Formula  Symmetry  Case  Theory  Result  experiment
Pt<sub>5</sub>Os  Cmmm  -  r2SCAN  mass density 21.42 g/cm³; average nearest-neighbor distance 2.743 angstrom; a 3.896 angstrom; b 11.88 angstrom; unit cell dimension c 3.905 angstrom; ⟨d⟩ from the Os site to its 12 NNs 2.749 angstrom  -
RbH<sub>2</sub>SI  Pmma  -  r2SCAN  mass density 2.457 g/cm³; average nearest-neighbor distance 2.075 angstrom; a 10.02 angstrom; b 5.194 angstrom; unit cell dimension c 6.401 angstrom; average distance between S and its 2 nearest neighbours 1.354 angstrom  -
Au<sub>2</sub>Sr<sub>4</sub>AsP  P2/m  -  HSE06  mass density 5.386 g/cm³; average nearest-neighbor distance 3.118 angstrom; a 7.719 angstrom; b 4.568 angstrom; unit cell dimension c 7.913 angstrom; lattice angle β of the conventional cell 110.0 degrees  -
Pt<sub>7</sub>CuGe<sub>2</sub>  Cm  -  r2SCAN  mass density 16.52 g/cm³; average nearest-neighbor distance 2.497 angstrom; a 7.924 angstrom; b 7.755 angstrom; unit cell dimension c 5.513 angstrom; lattice angle β of the conventional cell 110.9 degrees  -
Cd<sub>2</sub>YPO<sub>6</sub>  R-3  -  r2SCAN  mass density 6.532 g/cm³; average nearest-neighbor distance 1.877 angstrom; a 5.406 angstrom; unit cell dimension c 13.28 angstrom; ⟨d⟩ from the P site to its 6 NNs 1.728 angstrom  -
K2NaLiTe2  P-4m2  -  PBEsol  mass density 3.177 g/cm³; average nearest-neighbor distance 3.161 angstrom; a 4.887 angstrom; unit cell dimension c 7.951 angstrom; ⟨d⟩ from the Te site to its 4 NNs 2.986 angstrom  -
ordered Hg<sub>0.75</sub>Zn<sub>0.25</sub>S  I-42m  -  r2SCAN  mass density 6.820 g/cm³; average nearest-neighbor distance 2.425 angstrom; a 5.792 angstrom; unit cell dimension c 11.54 angstrom; ⟨d⟩ from the S site to its 4 NNs 2.509 angstrom  -
Ta2WSnS8  P3m1  -  r²SCAN+rVV10  mass density 6.392 g/cm³; average nearest-neighbor distance 2.481 angstrom; a 3.346 angstrom; unit cell dimension c 24.68 angstrom; ⟨d⟩ from the S site to its 3 NNs 2.482 angstrom  -
L21 AlCo<sub>2</sub>Mn  -  -0.8% biaxial strain in the (001) plane  r2SCAN  mass density 7.367 g/cm³; average nearest-neighbor distance 2.446 angstrom; shortest Al–neighbor distance in the first coordination shell 2.446 angstrom; maximum first-shell bond length around aluminum 2.446 angstrom; lattice strain Δd/d<sub>0</sub> of the (001) planes 0.882 %  -
CaSnO3  Imma  -  r2SCAN  mass density 5.451 g/cm³; average nearest-neighbor distance 2.110 angstrom; a 5.649 angstrom; b 7.932 angstrom; unit cell dimension c 5.624 angstrom; min. NN distance for Sn 2.051 angstrom  CaSnO3 (perovskite type, Pnma): density = 5.572 g/cm³ (X-ray cell volume)
CdCsAs  C2/m  -  r2SCAN  mass density 4.821 g/cm³; average nearest-neighbor distance 3.017 angstrom; a 15.00 angstrom; b 4.531 angstrom; unit cell dimension c 6.666 angstrom; lattice angle β of the conventional cell 103.1 degrees  -
Au<sub>3</sub>Pt  P4/mmm  -  r2SCAN  mass density 19.30 g/cm³; average nearest-neighbor distance 2.853 angstrom; a 2.882 angstrom; unit cell dimension c 8.141 angstrom; ⟨d⟩ from the Pt site to its 12 NNs 2.856 angstrom  -
PtMnTaTi  F-43m  -  r2SCAN  mass density 13.22 g/cm³; average nearest-neighbor distance 2.693 angstrom; a 6.220 angstrom; ⟨d⟩ from the Pt site to its 8 NNs 2.693 angstrom  -
antiperovskite PbSr<sub>3</sub>O  Pm-3m  +2% biaxial strain in the (110) plane  r2SCAN  mass density 5.666 g/cm³; average nearest-neighbor distance 2.812 angstrom; shortest Pb–neighbor distance in the first coordination shell 3.626 angstrom; maximum first-shell bond length around lead 3.727 angstrom; lattice strain Δd/d<sub>0</sub> of the (110) planes -0.766 %  -
Al<sub>2</sub>Cu<sub>2</sub>Pt<sub>3</sub>Ag  Fmmm  -  r2SCAN  mass density 12.94 g/cm³; average nearest-neighbor distance 2.648 angstrom; a 7.161 angstrom; b 7.803 angstrom; unit cell dimension c 8.030 angstrom; average distance between Pt and its 12 nearest neighbours 2.712 angstrom  -
ordered Mg<sub>0.5</sub>Zn<sub>0.5</sub>Se  Cm  -  r2SCAN  mass density 4.199 g/cm³; average nearest-neighbor distance 2.485 angstrom; a 13.61 angstrom; b 4.096 angstrom; unit cell dimension c 7.130 angstrom; lattice angle β of the conventional cell 99.86 degrees  -